Q: What does RPBE ΔSCF on r2SCAN+rVV10 geometries give for a surface Co atom (bonded to 9 Co, and to 2 C and Ru of the adsorbate; 0.3 Å above the adsorbate-free surface's top heavy atom) beside intact adsorbed RuCp2 on bare Co(0001) surface (coverage 1.19 per nm²) (remark: its lab check passed, but had no case like this; partly dissociated, with a bond stretched by over 18%; at best metastable, as a reacted form is lower; about the mean of a spin-split line)?
A: The Co 2p3/2 chemical shift referenced to the substrate's own Co 2p3/2 line is -0.07 eV.